DFT results

Al₂PSb in P3m1 by PBEsol -> frequency of the highest optical mode at Γ in the computed cell 411.6 cm^-1
HfZrO4 in I41/a by PBE -> frequency of the highest optical mode at Γ in the computed cell 687.0 cm^-1, mixing energy relative to HfO₂ and ZrO₂ in the P42/nmc structure 0.311 meV per atom
CaPbTi₂O₅S in Amm2 by SevenNet-0 (machine-learned potential) -> frequency of the highest optical mode at Γ in the computed cell 803.4 cm^-1
rock-salt LiBr in Fm3̄m by RPBE+D3 -> frequency of the highest optical mode at Γ in the computed cell 201.9 cm^-1
Hf₃SnO₈ in I4̄2m by MACE-MPA-0+D3(BJ) (machine-learned potential) -> frequency of the highest optical mode at Γ in the computed cell 715.3 cm^-1
CsHgSbSe2S in Cmc21 by PET-OMat-S (machine-learned potential) -> frequency of the highest optical mode at Γ in the computed cell 270.0 cm^-1
Ga₄SbP₃ in P4̄3m by optB88-vdW -> frequency of the highest optical mode at Γ in the computed cell 323.8 cm^-1, mixing energy relative to GaSb and GaP in the F4̄3m structure 57.97 meV per atom
BaSrTiPbO₆ in Cm by MACE-MPA-0 (machine-learned potential) -> frequency of the highest optical mode at Γ in the computed cell 688.5 cm^-1, mixing energy relative to BaSrPb₂O₆ and BaSrTi₂O₆ in the Imm2 structure 31.36 meV per atom
In2Al2AsP2Sb in Pm by r²SCAN -> frequency of the highest optical mode at Γ in the computed cell 403.5 cm^-1, mixing energy relative to In₂Al₂P₃Sb and In₂Al₂As₃Sb in the Amm2 structure 4.915 meV per atom
Y4AsPSe3 in P-6m2 by PET-MAD-S 1.6 (machine-learned potential) -> frequency of the highest optical mode at Γ in the computed cell 248.1 cm^-1
K3AgH2N2 in R3m by SevenNet-0 (machine-learned potential) -> frequency of the highest optical mode at Γ in the computed cell 3112 cm^-1
CuAu-ordered GaAlAs₂ in P4̄m2 by PET-MAD-S 1.6 (machine-learned potential) -> frequency of the highest optical mode at Γ in the computed cell 367.8 cm^-1
Ni₂SiO₄ in Fd3̄m by rigid-ion Morse (force field) -> frequency of the highest optical mode at Γ in the computed cell 891.9 cm^-1
Ca₆As₂I₂ClBr₃ in P4̄m2 by SevenNet-l3i5 (machine-learned potential) -> frequency of the highest optical mode at Γ in the computed cell 204.0 cm^-1, mixing energy relative to Ca₆As₂Cl₃Br₃ and Ca₆As₂I₃Br₃ in the P4̄m2 structure 5.491 meV per atom
Hf₂TiSiO₈ in I4̄m2 by SevenNet-l3i5+D3(BJ) (machine-learned potential) -> frequency of the highest optical mode at Γ in the computed cell 944.5 cm^-1, mixing energy relative to HfSiO₄ and HfTiO₄ in the I41/amd structure 4.046 meV per atom
MgMnZn2Cl8, sheet by PBE -> frequency of the highest optical mode at Γ in the computed cell 308.9 cm^-1, maximum local spin moment 4.361 Bohr magnetons, E_mix (reference: MnZnCl₄ and MgZnCl₄ sheets of the same type) -0.159 meV per atom
TaNb₅S₄O₄ in Pm by SevenNet-l3i5 (machine-learned potential) -> frequency of the highest optical mode at Γ in the computed cell 521.3 cm^-1
SrCaTi2O6 in I-42m by PBEsol -> frequency of the highest optical mode at Γ in the computed cell 814.6 cm^-1
Bi₂Sb₂PO₄Cl in Cm by MACE-MPA-0 (machine-learned potential) -> frequency of the highest optical mode at Γ in the computed cell 530.4 cm^-1
MgAl in Pmma by MEAM (force field) -> frequency of the highest optical mode at Γ in the computed cell 298.3 cm^-1, ΔE_mix vs. P63/mmc Mg and P63/mmc Al -17.34 meV per atom
Cs2AgInBr3Cl3 in Fmm2 by PET-OMat-S+D3(BJ) (machine-learned potential) -> frequency of the highest optical mode at Γ in the computed cell 236.6 cm^-1
Al₄Ga₂NP₂As₃ in Cm by PET-MAD-S 1.6 (machine-learned potential) -> frequency of the highest optical mode at Γ in the computed cell 601.9 cm^-1, mixing energy relative to Ga₆NP₂As₃ and Al₆NP₂As₃ in the Cm structure 7.564 meV per atom
MoTa3O8 in Cm by SevenNet-0 (machine-learned potential) -> frequency of the highest optical mode at Γ in the computed cell 790.5 cm^-1
InBiBr₆, two-dimensional (2D) nanosheet by PBEsol -> frequency of the highest optical mode at Γ in the computed cell 202.7 cm^-1